Crystal & Space group & Functional & Shear sound speed (polycrystalline) [km/s] & Elastic Debye temperature θD [K] \\
\hline
Cd4RbCs3O2Se4 & No. 1 & SevenNet-0 (machine-learned potential) & 1.428 & 151.3 \\
In4Zr3HfN8 & No. 107 & PET-MAD-S 1.6 (machine-learned potential) & 3.766 & 537.2 \\
Pd3Ni3Co2 & No. 10 & EAM (force field) & 2.304 & 330.8 \\
Al3GaNPAs2 & Cm & GFN1-xTB (tight binding) & 3.026 & 376.7 \\